Computed values

## ordered Mg₀.₅Zn₀.₅Sn₂O₃ [Cm]
r2SCAN+D3(BJ) results
m_e*: 0.51 m₀

## Pt₅Pu [Cm], cobalt on the platinum site (Co_Pt) (site 3 of 3), 1 in 30
PET-OMat-S (machine-learned potential) results
ΔE_sub: 0.49 eV

## MoNbTa₂B₄ [Amm2]
DFT-r2SCAN results
unit-cell edge length a: 6.283 Å
unit-cell parameter b: 3.254 Å
unit-cell parameter c: 8.629 Å

## ordered W₀.₂₅Mo₀.₇₅SeTe [Cm], nanosheet, 2 layers
r2SCAN+D3(BJ) results
m_e*: 0.54 m₀

## ordered LiBa₀.₅Sr₀.₅Sb [P3̄m1]
PET-MAD-S 1.6+D3(BJ) (machine-learned potential) results
mean atomic volume: 29.2 Å3/atom

## Rb5CuBi2 [R-3m]
DFT-PBEsol results
remark: doubtful: the gap is so narrow that the bands may be inverted
m_e*: 0.12 m₀

## Pd2In3 [P-3m1], Fe substituting for Pd, 1 in 12
optB88-vdW results
remark: doubtful: it includes the strain energy of another functional's geometry
ΔE_sub: 1.74 eV

## B3 BeS, tellurium on the beryllium site (Te_Be), 1 in 27
DFT-PBEsol results
ΔE_sub: 6.21 eV